First-principles data

| compound | space group | theory | calculated band gap [eV] | observed |
|---|---|---|---|---|
| Mg8Cd8Zn15PtTe32 | P-4 | HSEsol | 0.82 | - |
| 4H-GaAs | - | HSE | 1.36 | GaAs (F-43m): band gap 1.35 eV (direct) |
| HgSO₃F₂ | P2₁/c, no. 14 | HSE06+D3 | 3.43 | - |
| YCuMgS₃ | Pnma, no. 62 | HSE | 2.17 | - |
| La₂₇As₂₂Te₇ | C2/m, no. 12 | r2SCAN+rVV10 | 0.00 | - |
| ordered In₀.₅Al₀.₅As | Pca2₁, no. 29 | HSE | 1.60 | - |
| LiScSe2 | R-3m | HSE | 1.97 | - |
| VMnFeSi | F4̄3m, no. 216 | HSE | 0.80 | - |
| GaAlN2 | Pna21 | HSE | 4.40 | - |
| β-WB | - | r²SCAN | 0.00 | band gap 0 eV (β, orthorhombic Bf CrB-type, metallic, no gap) |
| Tl2Ga4O9 | P3c1 | HSE | 2.38 | - |
| CuHg | P4/nmm, no. 129 | r²SCAN | 0.00 | - |
| ordered Mg₀.₅Zn₀.₅SiN₂ | P2₁, no. 4 | HSE | 5.11 | - |
| Nb₅V₇O₃₀ | Pm, no. 6 | DD-r2SCANH with spin-orbit coupling | 3.43 | - |
| LiTeOF₅ | P1, no. 1 | HSE | 4.81 | - |
| ordered Zn₂Be₃Ge₁.₅Si₃.₅N₁₀ | Pc, no. 7 | HSE | 5.57 | - |
| Rb₁₂Zn₁₇SnS₂₄ | C2, no. 5 | HSE | 2.71 | - |
| ordered K₀.₂₅Na₀.₇₅MgH₃ | Im3̄, no. 204 | HSE | 4.24 | - |
| KBaHgS₂F | Pmmn, no. 59 | G0W0 with spin-orbit coupling | 2.60 | - |
| Zn2TeO5 | Cmcm | HSE | 3.21 | - |
| rambergite (MnS) | - | HSE | 3.94 | - |
| Mg₄₇Zn₆SnN₃₆ | Cm, no. 8 | HSE | 1.05 | - |
| Ba2PbO2(SO4) | Cmc21 | HSE | 3.93 | - |
| NaBaB₆Se | C222₁, no. 20 | r²SCAN | 0.59 | - |
| W₄ReAlSi₄ | P4/nmm, no. 129 | r²SCAN | 0.00 | - |
| Sr₂MnTaO₆ | I4/m, no. 87 | HSE | 2.52 | - |
| NaCuAl2S4 | Pc | HSE | 3.58 | - |
| Mg₆B₁₄O₂₅(PO₄)Cl | F23, no. 196 | HSE | 7.12 | - |
| Mg₁₅GaTe₁₆ | C2/m, no. 12 | HSE | 2.51 | - |
| CdGeN2 | Pna21 | HSE | 2.31 | - |
| RePt2 | P63/mmc | r²SCAN | 0.00 | - |
| ScInSe₂ | R3̄m, no. 166 | G0W0 with spin-orbit coupling | 0.88 | - |